DFT results

compound & system & method & remark & result \\
\hline
bare Co(0001) surface & reaction [C2H3O2]* + CoCp2 → C5H5* + [C2H3O2]Co(C5H5)* (CoCp2 = bis(cyclopentadienyl)cobalt) at a full inhibitor layer of acetic acid (bound by AcOH → C2H3O2* + ½ H2; 6.8 per nm²), less one molecule per cell,, 1.47 nm² cell, gas at 10 Pa & transition-state theory on optB88-vdW//r²SCAN+rVV10 & not checked against measurements; an unconfirmed saddle; its electronic state is in doubt; the product can fall back, so it assumes a further step that takes 1 s; with estimated vibrations & log10 of the net turnover frequency in s⁻¹ at 150 °C, neglecting competing reactions -16.3; log10 of the net turnover frequency in s⁻¹ at 250 °C, neglecting competing reactions -15.7; log10 of the net turnover frequency in s⁻¹ at 350 °C, neglecting competing reactions -15.2 \\
bare W(110) & reaction [C2H5O]* + HfI4 → I* + [C2H5O]HfI3 at a full inhibitor layer of ethanol (bound by EtOH → C2H5O* + ½ H2; 6.7 per nm²), 1.48 nm² cell, gas at 10 Pa & transition-state theory on optB88-vdW//r²SCAN+rVV10 & not checked against measurements; a lower path may exist; from a constrained structure, not a true saddle; the separated products may be too high; the top may be a constrained point on the way into the layer; with estimated vibrations & log10 of the net turnover frequency in s⁻¹ at 150 °C, neglecting competing reactions -8.4; log10 of the net turnover frequency in s⁻¹ at 250 °C, neglecting competing reactions -7.2; log10 of the net turnover frequency in s⁻¹ at 350 °C, neglecting competing reactions -6.3 \\
amorphous HfO2 with 6.7×10¹⁴ OH/cm² & reaction O-H* + Hf(OiPr)4 → O-Hf(OiPr)3* + iPrOH (Hf(OiPr)4 = tetraisopropoxohafnium) at a full inhibitor layer of bis(dimethylamino)dimethylsilane (bound by SiMe2(NMe2)2 + H* → SiC4H12N* + C2H7N; 1.7 per nm²), 1.19 nm² cell & HSE06-D3(BJ)//r²SCAN+rVV10 & not checked against measurements; a surface atom is drawn up, over an unknown barrier; one patch of a glass that a learned potential made; the top may be a constrained point on the way into the layer & E_TS − E(separated reactants) 0.25 eV; change in transition-state energy on inhibition, inhibited minus uninhibited, most favourable site on each surface 2.95 eV \\
bare Cu(111) & reaction HfCp2Me2 → HfC11H13* + CH3* (HfCp2Me2 = bis(cyclopentadienyl)dimethylhafnium) at a full inhibitor layer of acetylacetone (enol) (bound by Hacac → C5H7O2* + ½ H2; 2.7 per nm²), less one molecule per cell,, 1.48 nm² cell & rev-vdW-DF2//r²SCAN+rVV10 & not checked against measurements; a lower path may exist; from a constrained structure, not a true saddle; the inhibitors move aside, over an unknown barrier & E_TS − E(separated reactants) 0.26 eV; activation barrier from the adsorbed state 1.08 eV; change in transition-state energy on inhibition, inhibited minus uninhibited, most favourable site on each surface 0.20 eV \\
Si(110), with one H on each top Si atom & reaction Si-H* + GeCl4 → Si-Cl* + GeHCl3, 1.25 nm² cell & optB88-vdW//r²SCAN+rVV10 & r2SCAN+rVV10 missed its lab check on barriers & activation barrier from the adsorbed state 1.64 eV; E_TS − E(separated reactants) 1.20 eV \\
amorphous SiO2 with 4.1 F per nm² & reaction RuCp2 → Ru(C5H5)* + C5H5* (opening one of the surface's Si-O bonds; RuCp2 = bis(cyclopentadienyl)ruthenium), 1.45 nm² cell, gas at 10 Pa & transition-state theory on r²SCAN+rVV10 & this method missed its lab check on sticking probabilities; one patch of a glass that a learned potential made; the slab has a lower form & Arrhenius activation energy for reaction from the adsorbed state (250 °C) 3.39 eV; log10 of the prefactor of the reaction from the adsorbed state in s⁻¹ at 250 °C 12.6; base-10 logarithm of the unimolecular rate constant from the adsorbed state in s⁻¹ at 250 °C -20.1; lg(k_rev/s⁻¹), T = 250 °C 11.2; log10 of the gross forward rate per site in s⁻¹ at 250 °C, not corrected for the reverse reaction -27.2 \\
hydroxylated monoclinic ZrO2(-111), with 4.5 bridging OH per nm² & reaction Ru(acac)3 → RuC15H21O6* (in which its C bonds to the surface's O; Ru(acac)3 = tris(acetylacetonato)ruthenium), 1.33 nm² cell & r²SCAN+rVV10 & not checked against measurements & ΔE, separated reactants → adsorbed products -1.49 eV \\
bare Mo(110) versus 4H-SiC(0001), with one H on each top Si atom & initial uptake of bis(ethylbenzene)molybdenum with no inhibitor, precursor at 10 Pa & transition-state theory on optB88-vdW//r²SCAN+rVV10 (no better than guessing on published processes) & r2SCAN+rVV10 missed its lab check on sticking probabilities; first steps on ideal surfaces, not a film's selectivity; this approach missed its lab check on selectivity; uptake on H-terminated SiC may be too low; uptake on Mo(110) may be too high & lg of the Mo(110)/H-terminated SiC uptake rate ratio at 150 °C 19.3; lg of the Mo(110)/H-terminated SiC uptake rate ratio at 250 °C 16.5; lg of the Mo(110)/H-terminated SiC uptake rate ratio at 350 °C 14.6 \\